Relaxed structures from a DFT study of Ga on In's site at the P core of the 30° Shockley partial in InP (F-43m)

They can include metastable forms and reference structures, such as a clean host or a free molecule. Learned potentials proposed many of the starting structures, and made any amorphous part.

The defect in the dipole's cell (GaIn287P288), relaxed in r2SCAN:
576
Lattice="22.3452 -20.4671 0.9988 21.172 20.4671 -0.9253 0 0 16.707" pbc="T T T"
P 13.007 9.784 -0.401
In 27.55 7.219 -0.257
P 27.515 9.777 -0.259
In 15.435 10.628 -0.272
In 29.909 10.647 -0.345
P 17.897 6.391 -0.222
P 25.143 6.374 -0.195
In 20.316 7.23 -0.19
P 20.286 9.784 -0.206
In 22.7 10.63 -0.204
P 15.467 13.19 -0.248
P 22.702 13.187 -0.165
In 17.891 14.042 -0.172
In 25.108 14.038 -0.203
In 17.977 3.842 -0.147
In 25.219 3.818 -0.134
P 17.967 16.6 -0.078
P 25.136 16.594 -0.121
In 20.39 17.47 -0.058
In 22.936 0.414 0.027
In 15.839 0.45 0.02
In 27.997 -2.981 0.237
In 13.533 -2.989 0.262
P 30.53 -7.233 0.395
P 32.976 -3.743 0.37
In 11.177 -6.558 0.472
In 32.95 -6.323 0.486
P 11.227 -4.04 0.465
P 8.739 -7.277 0.614
In 6.352 -3.002 0.727
In 35.417 -2.927 0.849
P 6.424 -0.438 0.838
In 4.084 0.467 0.979
P 42.967 -0.439 1.098
In 40.571 0.426 1.166
P 4.415 3.003 1.245
P 35.62 -0.395 1.279
In 6.866 3.834 1.305
P 6.926 6.389 1.424
In 35.927 3.887 1.518
P 10.002 -0.618 1.558
P 35.969 6.439 1.556
In 9.369 7.192 1.618
P 11.904 2.934 1.744
P 33.522 3.127 1.689
In 31.146 7.289 1.7
P 31.13 9.837 1.727
In 11.797 10.67 1.668
P 14.249 6.39 1.772
P 28.762 6.387 1.826
P 16.657 9.79 1.828
In 26.314 10.63 1.836
In 14.312 3.836 1.86
In 28.826 3.825 1.888
P 21.525 6.377 1.906
In 16.674 7.233 1.857
In 23.938 7.224 1.893
P 23.906 9.781 1.882
In 19.077 10.636 1.882
P 19.095 13.193 1.92
P 26.31 13.187 1.871
In 21.509 14.047 1.934
P 31.263 -0.455 1.979
P 19.184 2.977 1.962
P 26.427 2.968 1.958
In 21.598 3.822 1.973
P 21.571 16.605 2.026
In 23.983 17.471 1.994
P 24.171 -0.442 2.113
In 12.26 0.422 2.111
In 19.328 0.427 2.13
In 26.573 0.413 2.073
P 16.92 -0.423 2.175
P 19.532 -17.481 2.298
In 21.939 -16.618 2.25
P 22.006 -14.06 2.336
In 24.422 -13.21 2.344
In 21.994 -6.391 2.342
P 21.926 -3.836 2.266
In 17.093 -2.975 2.296
In 24.34 -2.993 2.273
In 33.508 0.66 2.332
In 17.199 -13.189 2.397
P 24.445 -10.651 2.374
P 17.2 -10.634 2.426
In 19.609 -9.791 2.376
In 26.867 -9.808 2.42
P 19.581 -7.235 2.359
P 26.856 -7.249 2.388
In 14.743 -6.381 2.436
P 14.69 -3.817 2.384
P 29.232 -3.841 2.359
In 9.969 -3.081 2.441
In 31.653 -2.952 2.395
In 29.28 -6.399 2.464
P 31.732 -10.696 2.564
In 12.373 -9.812 2.561
P 12.353 -7.259 2.599
P 34.164 -7.221 2.602
In 7.537 -6.427 2.71
In 36.599 -6.399 2.829
P 7.569 -3.873 2.765
In 7.846 0.438 2.771
P 36.66 -3.84 2.919
In 39.107 -3.007 3.016
P 2.992 -0.437 3.088
P 39.373 -0.458 3.235
In 0.599 0.436 3.155
In 36.981 0.375 3.349
P 8.146 2.932 3.378
P 37.1 2.96 3.57
P 10.589 6.311 3.74
In 34.773 7.272 3.661
In 10.6 3.729 3.767
In 32.379 3.986 3.804
P 32.344 6.516 3.792
In 13.005 7.217 3.843
P 13.008 9.789 3.778
In 29.925 10.661 3.827
In 27.556 7.236 3.915
P 27.524 9.794 3.916
In 15.433 10.64 3.906
P 15.457 13.202 3.931
P 15.53 2.976 3.984
P 30.035 2.966 3.963
In 17.957 3.822 4.035
In 25.217 3.821 4.039
P 17.89 6.378 3.957
P 25.151 6.379 3.979
In 20.31 7.225 3.989
P 20.289 9.783 3.971
In 22.703 10.635 3.974
P 22.718 13.195 4.011
In 17.883 14.044 4.01
In 25.127 14.054 3.974
In 30.121 0.386 4.107
P 22.814 2.97 4.068
P 17.947 16.601 4.111
P 25.197 16.616 4.054
In 20.367 17.466 4.122
P 27.729 -0.454 4.2
P 20.567 -0.435 4.206
In 15.656 0.43 4.24
In 22.965 0.418 4.189
P 23.137 -17.473 4.335
In 25.557 -16.613 4.34
In 20.713 -2.987 4.347
In 18.318 -16.626 4.395
P 25.633 -14.056 4.435
In 20.796 -13.207 4.43
P 23.206 -7.242 4.438
In 18.372 -6.39 4.448
P 18.309 -3.835 4.378
P 25.562 -3.847 4.382
In 27.983 -2.997 4.422
P 13.216 -0.425 4.357
P 18.388 -14.061 4.473
In 28.058 -13.21 4.504
P 20.811 -10.647 4.464
P 28.094 -10.648 4.52
In 15.997 -9.787 4.521
In 23.227 -9.8 4.459
P 15.965 -7.232 4.509
In 25.627 -6.403 4.466
P 32.991 -3.731 4.544
In 13.472 -2.975 4.468
P 13.6 -10.65 4.616
In 30.524 -9.803 4.633
P 30.536 -7.228 4.571
In 11.11 -6.347 4.66
In 32.955 -6.315 4.662
P 11.051 -3.751 4.665
P 8.732 -7.252 4.79
In 6.44 -2.992 4.896
In 35.458 -2.97 5.02
P 6.759 -0.434 4.976
In 4.308 0.428 5.126
In 33.594 0.653 5.131
P 42.89 -0.441 5.284
In 40.498 0.429 5.368
P 4.452 2.982 5.412
P 35.842 -0.471 5.482
In 6.889 3.816 5.465
P 6.937 6.378 5.588
In 35.953 3.896 5.675
P 35.977 6.446 5.737
In 9.368 7.205 5.798
In 11.797 10.675 5.846
P 11.846 2.889 5.946
P 33.566 3.105 5.861
In 31.138 7.298 5.899
P 31.126 9.842 5.908
In 14.277 3.799 6.046
In 28.813 3.829 6.03
P 14.232 6.363 5.954
P 28.756 6.39 5.998
In 16.659 7.219 6.032
P 16.65 9.78 6.001
In 26.311 10.621 6.013
P 19.189 2.976 6.135
P 26.416 2.968 6.132
In 21.602 3.821 6.148
P 21.527 6.376 6.082
In 23.939 7.22 6.067
P 23.903 9.776 6.058
In 19.073 10.628 6.057
P 19.096 13.187 6.091
P 26.299 13.176 6.054
In 21.51 14.045 6.104
P 31.47 -0.384 6.181
P 21.577 16.604 6.19
In 23.986 17.479 6.151
P 16.958 -0.433 6.29
P 24.138 -0.446 6.304
In 19.355 0.426 6.274
In 26.532 0.413 6.273
In 21.926 -16.615 6.428
P 19.516 -17.478 6.474
P 22.002 -14.057 6.513
In 24.417 -13.2 6.521
P 24.448 -10.642 6.55
P 19.575 -7.232 6.543
In 21.989 -6.392 6.522
P 14.701 -3.847 6.531
P 21.918 -3.837 6.451
P 29.26 -3.82 6.532
In 17.095 -2.985 6.456
In 24.333 -2.996 6.454
In 17.205 -13.181 6.573
P 17.198 -10.625 6.609
In 19.608 -9.788 6.557
In 26.871 -9.799 6.601
P 26.867 -7.238 6.565
In 14.752 -6.404 6.602
In 29.293 -6.384 6.64
In 31.682 -2.908 6.571
In 12.11 0.405 6.577
P 31.732 -10.688 6.743
In 12.372 -9.821 6.696
P 12.355 -7.27 6.687
P 34.162 -7.219 6.78
In 7.526 -6.449 6.899
In 9.927 -3.097 6.903
In 36.596 -6.401 7.02
P 7.529 -3.901 6.989
P 36.648 -3.843 7.128
In 39.087 -2.992 7.206
P 3.013 -0.426 7.179
In 7.688 0.447 7.22
In 0.615 0.437 7.272
P 39.315 -0.44 7.458
In 36.922 0.454 7.603
P 8.095 2.964 7.584
P 9.937 -0.628 7.744
P 37.101 3.009 7.759
In 34.76 7.283 7.837
P 10.579 6.318 7.92
In 10.563 3.74 7.964
In 32.365 3.903 7.952
P 32.352 6.458 7.959
In 12.999 7.217 8.021
P 13.007 9.789 7.954
In 29.906 10.641 8.009
P 29.999 2.999 8.128
P 17.894 6.388 8.132
In 27.548 7.216 8.097
P 20.284 9.782 8.148
P 27.512 9.773 8.094
In 15.435 10.631 8.083
P 15.468 13.193 8.107
In 30.176 0.451 8.21
P 15.554 2.976 8.155
P 22.809 2.966 8.249
In 17.966 3.837 8.206
In 25.216 3.815 8.22
P 25.141 6.371 8.159
In 20.314 7.227 8.165
In 22.698 10.628 8.15
P 22.699 13.185 8.189
In 17.892 14.043 8.182
In 25.104 14.035 8.152
P 25.13 16.59 8.234
P 27.782 -0.438 8.343
P 17.967 16.601 8.275
In 20.39 17.471 8.295
P 20.521 -0.431 8.403
In 15.851 0.442 8.402
In 22.93 0.412 8.382
P 23.143 -17.474 8.501
In 25.566 -16.615 8.5
In 20.695 -2.983 8.527
P 13.512 -0.473 8.53
In 18.331 -16.616 8.58
P 25.635 -14.058 8.602
In 20.8 -13.204 8.609
P 20.817 -10.645 8.639
In 23.231 -9.797 8.637
P 23.213 -7.24 8.613
In 18.357 -6.385 8.629
In 25.633 -6.396 8.64
P 18.285 -3.827 8.563
P 25.575 -3.839 8.554
In 13.545 -3.03 8.649
In 27.996 -2.982 8.59
P 18.392 -14.054 8.65
In 28.065 -13.225 8.673
P 28.094 -10.66 8.696
In 15.981 -9.785 8.704
P 15.946 -7.225 8.702
P 32.976 -3.743 8.724
P 13.573 -10.626 8.793
In 30.522 -9.81 8.816
P 30.531 -7.235 8.751
In 11.174 -6.569 8.829
In 32.95 -6.324 8.842
P 11.225 -4.054 8.833
P 8.735 -7.284 8.968
In 6.346 -3.007 9.083
In 35.417 -2.927 9.203
P 6.395 -0.443 9.213
In 4.062 0.469 9.341
P 42.967 -0.438 9.449
In 40.571 0.426 9.519
P 35.621 -0.395 9.632
P 4.412 3.002 9.602
In 6.865 3.829 9.665
P 6.925 6.385 9.782
In 35.927 3.886 9.87
P 35.968 6.439 9.909
P 9.973 -0.644 9.987
P 33.522 3.127 10.042
In 9.368 7.184 9.994
In 11.796 10.667 10.026
P 11.893 2.909 10.098
P 14.243 6.379 10.127
In 31.145 7.286 10.054
P 31.129 9.833 10.081
In 14.3 3.822 10.212
In 28.826 3.824 10.241
P 28.762 6.385 10.179
In 16.667 7.226 10.211
In 23.934 7.22 10.247
P 16.653 9.784 10.181
P 23.902 9.777 10.236
In 19.073 10.632 10.236
In 26.31 10.624 10.19
P 26.303 13.18 10.225
P 31.263 -0.455 10.332
P 19.178 2.974 10.315
P 26.426 2.967 10.312
In 21.593 3.819 10.326
P 21.522 6.374 10.26
P 19.092 13.19 10.274
In 21.506 14.044 10.288
In 23.978 17.468 10.349
In 26.574 0.412 10.425
P 21.567 16.602 10.38
P 24.172 -0.443 10.464
In 19.328 0.425 10.5
P 19.531 -17.481 10.65
In 21.938 -16.618 10.603
P 21.925 -3.837 10.617
In 24.34 -2.994 10.625
P 16.919 -0.423 10.564
In 12.232 0.401 10.555
P 22.006 -14.06 10.688
In 17.199 -13.19 10.749
In 24.422 -13.211 10.696
P 24.445 -10.651 10.727
In 19.608 -9.792 10.728
P 19.58 -7.236 10.71
P 26.856 -7.249 10.741
In 21.993 -6.392 10.694
P 29.232 -3.842 10.712
In 17.093 -2.975 10.658
In 31.652 -2.952 10.748
In 33.509 0.659 10.685
P 17.199 -10.634 10.777
In 26.866 -9.808 10.774
In 14.744 -6.387 10.806
In 29.279 -6.399 10.818
P 14.693 -3.825 10.777
In 9.959 -3.111 10.816
P 31.732 -10.703 10.928
In 12.374 -9.821 10.915
P 12.355 -7.27 10.953
P 34.164 -7.224 10.958
In 7.53 -6.439 11.064
P 7.556 -3.887 11.121
In 7.821 0.423 11.149
In 36.598 -6.401 11.184
P 36.659 -3.841 11.274
In 39.106 -3.008 11.37
P 2.978 -0.439 11.45
In 0.589 0.436 11.512
P 39.373 -0.458 11.589
In 36.981 0.374 11.702
P 8.141 2.918 11.738
P 37.099 2.96 11.923
In 34.773 7.268 12.015
P 10.592 6.267 12.108
P 32.344 6.514 12.146
P 13.005 9.774 12.134
In 10.609 3.67 12.15
In 32.379 3.985 12.158
In 12.999 7.199 12.201
In 29.924 10.656 12.181
P 15.519 2.965 12.338
P 30.035 2.966 12.317
P 17.884 6.369 12.311
P 25.151 6.378 12.332
In 20.304 7.219 12.344
In 27.556 7.235 12.269
P 20.285 9.778 12.325
P 27.523 9.791 12.269
In 15.429 10.631 12.26
In 22.699 10.631 12.328
P 15.454 13.195 12.285
In 25.124 14.05 12.328
P 22.814 2.969 12.42
In 17.948 3.812 12.389
In 25.218 3.821 12.392
P 22.715 13.191 12.365
In 17.879 14.04 12.364
P 25.192 16.612 12.409
In 22.974 0.418 12.544
In 30.122 0.386 12.46
P 17.944 16.598 12.466
In 20.365 17.464 12.477
P 27.73 -0.454 12.552
P 20.579 -0.438 12.563
In 15.62 0.423 12.624
P 23.133 -17.473 12.69
In 18.318 -16.627 12.748
In 25.553 -16.612 12.696
P 18.316 -3.839 12.733
P 25.562 -3.847 12.734
In 20.718 -2.99 12.702
P 18.388 -14.063 12.825
P 25.629 -14.055 12.79
In 20.796 -13.208 12.783
P 20.811 -10.648 12.816
In 23.226 -9.801 12.812
P 23.206 -7.243 12.79
In 18.376 -6.393 12.803
In 25.627 -6.403 12.818
In 13.461 -2.959 12.85
In 27.983 -2.996 12.775
In 28.054 -13.211 12.86
P 28.092 -10.649 12.874
In 15.999 -9.795 12.877
P 15.972 -7.242 12.87
P 30.534 -7.228 12.925
P 32.99 -3.732 12.898
P 13.147 -0.402 12.85
P 13.601 -10.655 12.971
In 30.521 -9.802 12.99
In 11.113 -6.368 13.014
In 32.954 -6.315 13.016
P 11.058 -3.781 13.02
P 8.731 -7.257 13.144
In 6.434 -3 13.253
P 6.739 -0.442 13.34
In 35.458 -2.97 13.374
In 4.297 0.428 13.485
In 33.595 0.652 13.484
P 42.885 -0.443 13.642
In 40.495 0.429 13.723
P 35.842 -0.471 13.836
P 4.448 2.982 13.766
In 6.887 3.814 13.818
P 6.935 6.376 13.942
In 35.953 3.895 14.029
P 35.977 6.445 14.092
P 33.565 3.104 14.215
In 9.369 7.194 14.151
In 11.795 10.67 14.198
P 11.861 2.734 14.341
P 14.22 6.328 14.31
In 31.139 7.297 14.253
P 31.127 9.841 14.262
In 14.26 3.756 14.41
In 28.814 3.83 14.383
P 21.528 6.377 14.434
P 28.756 6.39 14.352
In 16.647 7.202 14.386
In 23.94 7.222 14.42
P 16.644 9.766 14.354
P 23.905 9.779 14.412
In 19.067 10.621 14.41
In 26.313 10.625 14.366
P 19.093 13.181 14.445
P 26.306 13.181 14.407
P 31.47 -0.383 14.535
P 19.192 2.976 14.487
P 26.417 2.968 14.485
In 21.604 3.822 14.5
In 21.508 14.042 14.458
P 21.575 16.601 14.544
In 23.984 17.477 14.505
P 16.969 -0.437 14.639
In 19.363 0.427 14.624
In 26.536 0.414 14.627
P 24.145 -0.446 14.658
P 19.514 -17.479 14.828
In 21.923 -16.615 14.783
P 21.923 -3.839 14.805
In 17.102 -2.988 14.809
In 24.337 -2.996 14.808
P 22 -14.057 14.866
In 17.206 -13.186 14.927
In 24.414 -13.199 14.875
P 24.446 -10.642 14.903
In 19.61 -9.791 14.91
P 19.58 -7.235 14.897
P 26.866 -7.237 14.918
In 21.992 -6.394 14.876
P 14.71 -3.853 14.886
P 29.259 -3.818 14.886
In 31.682 -2.908 14.924
Ga 12.123 0.398 14.937
P 17.201 -10.631 14.963
In 26.869 -9.798 14.953
P 12.359 -7.277 15.044
In 14.755 -6.408 14.958
In 29.291 -6.381 14.993
P 31.731 -10.697 15.095
In 12.374 -9.826 15.052
P 34.161 -7.222 15.133
In 9.944 -3.073 15.235
In 7.534 -6.438 15.253
P 7.545 -3.888 15.342
In 36.595 -6.403 15.373
P 36.647 -3.846 15.481
P 3.009 -0.428 15.537
In 39.086 -2.993 15.56
In 0.613 0.437 15.629
In 7.731 0.448 15.552
P 39.314 -0.441 15.814
P 8.101 2.967 15.935
P 10.03 -0.579 16.004
In 36.921 0.453 15.958
P 37.1 3.009 16.114
In 34.761 7.282 16.192
In 10.579 3.71 16.309
In 32.365 3.903 16.306
P 10.585 6.295 16.263
P 32.352 6.458 16.313
In 12.998 7.211 16.371
P 15.567 2.984 16.514
P 29.999 3 16.482
In 30.177 0.452 16.565
P 22.811 2.967 16.601
P 13.47 -0.417 16.734
P 27.782 -0.436 16.699
P 20.53 -0.432 16.75
P 23.141 -17.474 16.855
In 18.33 -16.617 16.935
In 25.564 -16.614 16.854
P 18.293 -3.831 16.915
P 25.576 -3.839 16.909
In 20.7 -2.984 16.88
P 18.392 -14.056 17.006
P 25.633 -14.057 16.955
In 20.8 -13.204 16.964
In 28.061 -13.223 17.024
P 28.093 -10.658 17.048
P 20.818 -10.645 16.994
In 23.231 -9.797 16.992
P 23.214 -7.24 16.968
In 18.362 -6.388 16.982
In 25.634 -6.395 16.994
In 15.983 -9.79 17.057
P 15.953 -7.232 17.052
P 13.574 -10.627 17.15
In 30.52 -9.807 17.163
